DFT results

HSE03 predicts that Pt3In (I4/mmm) (+2.4% uniaxial strain along [110], other dimensions held) has a calculated Eg of 0.00 eV. In the lab, unstrained Pt3In (Cu3Au type, Pm-3m) shows a band gap of 0 eV (a metal, no gap).